WTi2O6 (P-31m) by LDA -> calculated band gap 0.00 eV
AgAl5 (P4/mmm) by PBEsol -> calculated band gap 0.00 eV
HfTa$_{2}$Si$_{2}$C$_{5}$ (R3m) by optPBE-vdW -> calculated band gap 0.00 eV
C$_{5}$F$_{2}$BrI$_{2}$N (P2$_{1}$/c), fixed C$_{5}$H$_{2}$BrI$_{2}$N cell by DD-PBE0+SOC -> calculated band gap 4.30 eV